Calculated properties

ordered GeSe0.75S0.25 [P-1], temp. 600 K by r2SCAN+rVV10 -> lattice thermal conductivity (a) 2.4 W/(m K), lattice thermal conductivity (b) 2.3 W/(m K), lattice thermal conductivity (c) 1.0 W/(m K)
InGa2N3 [Cmc21] by r²SCAN -> isochoric specific heat at 298 K 0.368 J/(g K)
WBaF7 [P2_1/m] by r2SCAN+U -> nearest neighbours (W–F) 1.92 Å, nearest neighbours (Ba–F) 2.64 Å
ZrBaN2 [P4/nmm], free holes by r2SCAN + SOC -> highest power factor over relaxation time (with a coefficient of at least 100 microvolt per K, 300 K) 19 ×10¹⁰ W/(m K² s)